{"formula": "Hf2Ru3Ir3", "sg": "Pmmm", "xc": "r²SCAN", "wavelength at the reflectance minimum [nm]": 430, "reflectivity at the dip [%]": 45}